| Formula | Space group | Theory | Remark | Average As-site bond length (first coordination sphere) [angstrom] |
|---|---|---|---|---|
| Al2As4BGa | No. 8 | DFT (PBEsol) | doubtful: the result may have an error that comes from the set-up or the analysis | 2.329 |
| AlAsBN | No. 8 | r²SCAN+rVV10 | - | 2.023 |
| As4S3Te3 | No. 12 | r²SCAN+D3(BJ) | - | 2.664 |